Simulation summary

Sb substituting for Si at the coincidence interface of tetragonal MoSi2(110) with two sheets of graphene, one solute atom per 0.71 nm², matched at 4:13 surface cells, rotated by 13.9°, graphene strained by 2.1% and 1.8%; r²SCAN+rVV10 (remark: not checked against measurements; an idealized interface, with no sites tried inside the graphene); solute binding energy at the most stable site relative to a substitutional site in bulk MoSi2, negative if bound -1.69 eV